[PET-MAD-S 1.6+D3(BJ) (machine-learned potential)] Na4H4ClF7 (space group Cm): shear modulus (Hill average) = 12.39 GPa, Young's modulus (Hill average) = 32.94 GPa, highest zone-centre vibration of the computed cell = 2315 cm⁻¹, energy of mixing from NaHF2 and NaHCl2 in the Pnnm structure = 19.84 meV/atom, Poisson's ratio (Hill average) = 0.329, longitudinal speed of sound in a polycrystal = 4.564 km/s
[PET-MAD-S 1.6 (machine-learned potential)] BaMg3La2 (space group P4/mmm): shear modulus (Hill average) = 14.02 GPa, Young's modulus (Hill average) = 35.52 GPa, elastic constant C11 = 34.22 GPa, elastic constant C12 = 21.55 GPa, elastic constant C13 = 20.95 GPa, elastic constant C33 = 33.00 GPa